Task: estimate the r2SCAN+rVV10 with HSE06 band edges result for Ibam SiS2(010) on Pm-3m KZnF3(100).
Answer: valence offset (film less substrate) 0.243 eV and conduction offset (film less substrate) -2.26 eV

Q: What does r2SCAN+rVV10 with HSE06 band edges give for SnO$_{2}$(100) on an InGaP$_{2}$(100) [zincblende (110)] substrate?
A: The valence offset (film less substrate) is -3.02 eV and the conduction offset (film less substrate) is -1.95 eV.

Q: What does r2SCAN with HSE06 band edges give for a-SiO$_{2}$ covered by NiTa (remark: a learned potential made the glass; doubtful)?
A: The hole barrier is 5.17 eV.

Q: What does r2SCAN+rVV10 with HSE06 band edges give for La$_{2}$Sn$_{2}$O$_{7}$(100) on a ZnO(11$\bar{2}$0) substrate?
A: The valence offset (film less substrate) is -0.0969 eV and the conduction offset (film less substrate) is 1.82 eV.

Q: What does r2SCAN+rVV10 give for NiSi$_{2}$(111)/WC(11$\bar{2}$0)?
A: The work of separation is 3.29 J/m², the shortest distance across is 1.83 Å and the contact potential is -0.217 eV.

Task: estimate the r2SCAN+rVV10 result for TiAl$_{3}$(112)/Ni$_{3}$B(011).
Answer: work of separation 4.37 J/m², shortest distance across 2.28 Å and contact potential -0.654 eV

Q: What does HSE06 with spin–orbit coupling give for HgMgTe (Hg fraction 0.25)/CdMgTe (Cd fraction 0.125), (110) orientation, at the in-plane lattice constant of Hg$_{0.25}$Mg$_{0.75}$Te?
A: The electron barrier from the first layer into the second is 0.597 eV, the hole barrier from the first layer into the second is 0.243 eV, the calculated first layer's gap is 1.85 eV and the calculated second layer's gap is 2.69 eV.

Q: What does r²SCAN give for tetragonal intermetallic NdAu2Al2 (P4/nmm) (remark: 4f moments left out)?
A: The magnetic moment is 0.00 μB/atom.

Q: What does r2SCAN+rVV10 give for HfW$_{2}$(111)/MnPS$_{3}$(001)?
A: The shortest distance across is 2.33 Å and the interface dipole is -1.63 eV.

Q: What does a dielectric-dependent hybrid with spin–orbit coupling give for SrHf$_{0.5}$Sn$_{0.5}$O$_{3}$/CaZrO$_{3}$, (001) orientation, at the in-plane lattice constant of SrZr$_{0.25}$Sn$_{0.75}$O$_{3}$?
A: The hole barrier from the first layer into the second is -0.248 eV, the calculated first layer's gap is 6.77 eV and the calculated second layer's gap is 6.07 eV.

Q: What does r²SCAN give for CdZn3Se4 (P-43m)?
A: The formation energy is -0.81 eV/atom.

Q: What does r2SCAN+rVV10 give for Pd(001) on a Nb$_{2}$O$_{5}$(111) substrate (remark: this method failed a lab check: a work of adhesion's change between two substrates)?
A: The work of separation is 1.13 J/m², the work of adhesion (at most twice the metal's surface energy) is 1.13 J/m² and the contact angle is 117 degrees.

Task: estimate the r2SCAN+rVV10 result for ThO$_{2}$(110)/IrP$_{3}$(110).
Answer: work of separation 1.36 J/m², shortest distance across 2.07 Å and interface dipole -2.17 eV

Task: estimate the r2SCAN+rVV10 with HSE06 band edges result for Nb(110)/Zr$_{3}$N$_{4}$(101) (remark: this method failed a lab check: a barrier's change between two metals on one substrate).
Answer: electron barrier -0.0617 eV and hole barrier 2.02 eV

Q: What does r2SCAN+rVV10 with HSE06 band edges give for Pnma MoO3(100) on F-43m LiAlGe(100)?
A: The valence offset (film less substrate) is -2.97 eV and the conduction offset (film less substrate) is -0.0926 eV.

Task: estimate the r2SCAN+rVV10 result for Ag(111)/Ba$_{3}$P$_{2}$O$_{8}$(0001) (remark: this method failed a lab check: work of separation).
Answer: work of separation 0.430 J/m²

Q: What does r2SCAN+rVV10 with HSE06 band edges give for KAs(001) on a GaAs(110) substrate?
A: The valence offset (film less substrate) is 1.03 eV and the conduction offset (film less substrate) is 1.07 eV.

Q: What does r2SCAN+rVV10 with HSE06 band edges give for a BiOCl/Bi$_{2}$Te$_{2}$S heterobilayer?
A: The electron barrier from the lower sheet into the upper is 0.225 eV.

Q: What does a dielectric-dependent hybrid with spin–orbit coupling give for SrZrO$_{3}$/SrSnO$_{3}$, (001) orientation, at the in-plane lattice constant of SrSnO$_{3}$ (remark: this method failed a lab check: barrier for electrons)?
A: The electron barrier from the first layer into the second is -1.72 eV.

Q: What does r2SCAN+rVV10 with HSE06 band edges give for single-layer SnS$_{2}$ contacted by Ru(10$\bar{1}$1) (remark: the sheet didn't stay whole; this method failed a lab check: a barrier's change between two contacts, against spectra)?
A: The electron barrier is 0.897 eV and the hole barrier is 1.57 eV.

Task: estimate the r2SCAN+rVV10 result for ZrGe(001)/Gd$_{2}$BiO$_{2}$(101).
Answer: work of separation 1.74 J/m², shortest distance across 2.14 Å and contact potential 0.214 eV

Q: What does HSE06 with spin–orbit coupling give for HgMgS (Hg fraction 0.25)/ZnCdS (Zn fraction 0.4375), (001) orientation, at the in-plane lattice constant of GaAs?
A: The electron barrier from the first layer into the second is -0.0681 eV, the hole barrier from the first layer into the second is -0.302 eV, the calculated first layer's gap is 2.88 eV and the calculated second layer's gap is 2.51 eV.

Task: estimate the r2SCAN+rVV10 with HSE06 band edges result for cubic C(100) on a Ba$_{2}$ZnSb$_{2}$(010) substrate.
Answer: valence offset (film less substrate) -1.06 eV and conduction offset (film less substrate) 3.63 eV

Task: estimate the r2SCAN+rVV10 result for AlSb(110)/BaSiN$_{2}$(010).
Answer: work of separation 0.366 J/m², shortest distance across 3.59 Å and interface dipole 2.26 eV